Relaxed structures from a DFT study of the reaction Si-H + HBr → Si-Br + H2 of one molecule with one Si-H bond in hydrogenated amorphous silicon carbonitride (SiCN:H) with 21% H (modelled as Si46N32C26H28)

They can include metastable forms, forms that only their symmetry keeps from distorting, and reference structures, such as a clean host or a free molecule. Many lattices were held, and may come from another functional. Learned potentials proposed many of the starting structures, and made any amorphous part.

A cell of the film with the gas or its products, at a minimum along the reaction's path (1 Br, 26 C, 29 H, 32 N and 46 Si atoms), relaxed in r2SCAN+rVV10:
134
Lattice="11.2932 -0.0652 0.0186 -0.0687 11.1147 0.2766 0.0202 0.2723 11.0325" pbc="T T T"
N 8.818 1.612 0.232
C 5.48 1.491 0.459
Si 1.459 2.805 0.511
N 8.259 5.867 0.457
Si 6.934 9.188 0.643
N 2.654 11.029 0.575
C 5.235 9.875 0.689
Si 9.895 2.906 0.826
C 4.552 4.539 0.853
Si 2.927 5.504 0.915
N 11.066 10.914 0.916
H 10.802 7.341 1.006
Si 4.314 8.284 1.15
N 11.204 6.429 1.215
H 9.188 8.998 1.299
C 8.526 9.881 1.339
C 5.996 7.401 1.408
N 0.097 2.375 1.532
Si 4.567 2.789 1.527
C 2.812 2.3 1.609
Si 5.727 0.159 1.784
Si 5.635 5.435 1.945
Si 2.779 0.503 1.959
Si 8.367 5.4 2.137
Si 0.004 0.724 2.181
H 10.581 4.321 2.161
C 9.574 3.969 2.313
N 6.983 4.429 2.333
H 2.482 2.8 2.529
N 7.054 0.383 2.694
N 3.514 8.376 2.711
C 2.255 5.798 2.829
Si 0.395 6.272 2.819
N 1.42 0.147 2.942
Si 8.441 10.748 3.045
N 8.031 6.888 3.099
C 4.198 11.158 3.14
Si 6.313 7.393 3.283
C 9.92 0.78 3.378
C 5.061 2.798 3.354
H 11.23 4.944 3.38
C 5.027 6.043 3.512
Si 9.775 2.665 3.683
Si 6.839 3.301 3.656
Si 3.464 6.928 3.67
H 1.78 3.247 3.945
Si 4.105 9.509 3.862
C 10.739 7.333 4.061
H 11.2 8.329 4.148
N 5.776 8.856 4.112
Si 4.602 1.206 4.277
N 8.196 2.594 4.328
Si 2.192 4.607 4.321
Si 4.832 4.4 4.368
Si 8.879 7.655 4.387
C 8.581 9.594 4.619
Si 1.764 11.074 4.917
N 6.346 4.245 4.982
N 2.833 9.689 5.088
Si 6.758 9.831 5.196
C 2.988 1.279 5.266
C 5.907 0.335 5.351
H 2.58 2.273 5.416
N 10.497 3.062 5.373
N 1.065 5.231 5.368
Si 9.697 11.02 5.375
N 3.56 4.509 5.466
N 3.43 7.185 5.463
H 6.709 1.046 5.569
Si 0.026 6.595 5.6
N 7.956 6.826 5.684
Si 8.841 2.679 5.926
H 0.269 0.999 6.029
Si 7.063 5.298 6.005
C 0.198 11.053 5.987
H 5.437 0.131 6.323
H 3.215 0.904 6.27
Si 2.565 8.459 6.274
N 8.908 0.927 6.419
Si 0.252 4.14 6.415
H 7.739 7.501 6.425
H 6.738 9.149 6.517
N 8.161 4.111 6.607
Si 3.886 5.892 6.572
C 0.834 7.911 6.573
H 0.068 8.663 6.782
H 0.37 10.506 6.921
N 5.684 5.807 7.037
C 10.666 5.558 7.111
Si 9.229 4.712 7.753
Si 0.784 6.6 7.874
N 1.168 3.642 7.964
H 6.899 7.864 8.033
C 2.657 6.059 8.086
C 3.086 8.862 8.074
H 6.14 10.03 8.121
Si 8.877 1.122 8.156
H 4.171 9.009 8.195
C 9.673 2.828 8.345
Si 6.621 6.462 8.341
H 2.642 9.843 8.278
H 4.556 3.465 8.39
Br 4.043 0.839 8.541
H 6.502 1.049 8.57
N 8.21 5.72 8.709
H 6.188 9.862 8.845
Si 2.499 4.477 8.983
N 7.361 1.283 9.063
H 9.04 2.953 9.226
Si 11.284 3.083 9.175
N 4.18 3.921 9.225
H 10.452 10.655 9.222
Si 2.542 7.551 9.347
N 9.596 11.118 9.525
C 0.645 7.229 9.57
H 1.039 10.676 9.642
H -0.022 8.093 9.678
H 8.194 8.85 9.673
N 5.91 6.269 9.875
N 1.047 2.129 10.123
Si 8.436 4.965 10.244
Si 5.413 4.622 10.25
N 7.446 8.589 10.302
N 7.024 3.857 10.35
C 10.29 4.379 10.427
Si 1.195 0.452 10.544
H 4.335 7.04 10.546
Si 7.171 2.154 10.58
Si 4.383 0.436 10.702
C 1.778 4.788 10.834
Si 0.231 5.844 10.773
Si 9.547 0.261 10.996
Si 6.975 7.113 10.968
C 3.402 7.417 11.017

A cell of the film after the reaction, with the volatile product taken out (1 Br, 26 C, 27 H, 32 N and 46 Si atoms), relaxed in r2SCAN+rVV10:
132
Lattice="11.2932 -0.0652 0.0186 -0.0687 11.1147 0.2766 0.0202 0.2723 11.0325" pbc="T T T"
N 8.822 1.61 0.227
N 8.251 5.88 0.449
C 5.483 1.49 0.461
Si 1.46 2.806 0.512
Si 6.926 9.198 0.631
N 2.659 11.034 0.572
C 5.232 9.877 0.714
Si 9.894 2.906 0.822
C 4.552 4.539 0.853
Si 2.926 5.503 0.917
N 11.071 10.912 0.913
H 10.804 7.345 1.006
N 11.2 6.431 1.217
Si 4.314 8.285 1.16
H 9.182 8.99 1.289
C 8.524 9.876 1.331
C 5.995 7.401 1.411
N 0.096 2.373 1.53
Si 4.567 2.789 1.526
C 2.813 2.299 1.61
Si 5.726 0.16 1.793
Si 5.635 5.44 1.942
Si 2.781 0.503 1.961
Si 8.366 5.407 2.131
Si 0.005 0.721 2.179
H 10.581 4.323 2.154
C 9.573 3.972 2.306
N 6.984 4.433 2.328
H 2.485 2.801 2.53
N 7.059 0.387 2.692
N 3.517 8.378 2.722
C 2.253 5.801 2.83
Si 0.392 6.275 2.821
C 4.266 0.046 2.871
N 1.422 0.145 2.942
Si 8.439 10.744 3.044
N 8.032 6.889 3.102
Si 6.314 7.395 3.29
C 9.921 0.778 3.375
C 5.062 2.8 3.352
H 11.225 4.947 3.382
C 5.027 6.044 3.511
Si 9.776 2.666 3.678
Si 6.84 3.303 3.651
Si 3.464 6.928 3.673
H 1.771 3.251 3.941
Si 4.11 9.511 3.873
C 10.738 7.336 4.066
N 5.778 8.854 4.137
H 11.199 8.332 4.152
Si 4.6 1.212 4.282
N 8.198 2.597 4.322
Si 2.189 4.609 4.319
Si 4.832 4.401 4.364
Si 8.878 7.658 4.392
C 8.577 9.595 4.625
Si 1.766 11.074 4.92
N 6.347 4.246 4.978
N 2.836 9.69 5.096
Si 6.758 9.836 5.223
C 2.984 1.286 5.268
C 5.91 0.348 5.351
H 2.568 2.279 5.399
N 10.499 3.064 5.369
N 1.066 5.234 5.37
Si 9.699 11.021 5.373
N 3.559 4.506 5.462
N 3.428 7.181 5.465
H 6.716 1.058 5.556
Si 0.028 6.598 5.604
N 7.95 6.83 5.688
Si 8.843 2.681 5.921
H 0.271 0.998 6.03
Si 7.061 5.298 6.005
C 0.199 11.053 5.987
H 5.457 0.144 6.331
H 3.202 0.931 6.281
Si 2.569 8.456 6.278
N 8.912 0.929 6.415
Si 0.251 4.141 6.414
H 7.734 7.504 6.43
N 8.163 4.113 6.604
Si 3.884 5.886 6.572
C 0.838 7.911 6.579
H 6.744 9.202 6.576
H 0.073 8.662 6.794
H 0.369 10.503 6.92
N 5.679 5.8 7.034
C 10.667 5.558 7.114
Si 9.226 4.714 7.753
Si 0.788 6.596 7.877
N 1.167 3.639 7.962
H 6.863 7.869 8.033
C 2.66 6.052 8.09
C 3.101 8.851 8.077
Si 8.885 1.119 8.153
H 4.189 8.99 8.194
C 9.67 2.829 8.346
Si 6.609 6.459 8.338
H 2.661 9.832 8.283
H 4.542 3.413 8.41
Br 4.134 0.762 8.528
H 6.514 1.014 8.571
N 8.203 5.724 8.704
Si 2.497 4.469 8.983
N 7.37 1.258 9.066
H 9.038 2.952 9.228
Si 11.282 3.084 9.174
N 4.172 3.898 9.23
H 10.467 10.655 9.22
Si 2.547 7.545 9.351
N 9.61 11.117 9.52
C 0.649 7.229 9.572
H 8.122 8.875 9.623
H 1.052 10.68 9.637
H -0.017 8.095 9.678
N 5.9 6.26 9.872
N 1.051 2.131 10.122
Si 5.41 4.612 10.249
Si 8.431 4.97 10.24
N 7.024 3.851 10.344
N 7.391 8.607 10.269
C 10.288 4.383 10.425
Si 1.199 0.454 10.541
Si 7.174 2.147 10.577
H 4.336 7.041 10.554
Si 4.391 0.43 10.712
C 1.776 4.789 10.836
Si 0.23 5.846 10.775
Si 9.551 0.258 10.991
Si 6.96 7.122 10.956
C 3.402 7.419 11.024
